Simulation summary

crystal  symmetry  functional  remark  magnetization M [Bohr magnetons per atom]
La3Si3Sb  Cmcm, orthorhombic  r2SCAN meta-GGA  the magnetic order is undecided  0.05
Ti3RuGa2Ge3  I4mm, tetragonal  r2SCAN meta-GGA  -  0.00
HfInPo  P-3m1  r²SCAN+rVV10  -  0.00
BeGe2P2  P21, monoclinic  r²SCAN+rVV10  -  0.00